Computed values

MgFeSn4 (I4/mcm) by r²SCAN -> shear modulus 36.8 GPa, Young's modulus 90.6 GPa, Poisson ratio 0.23, density 6.94 g/cm³, hydrostatic bulk modulus 55.9 GPa, universal anisotropy index 0.18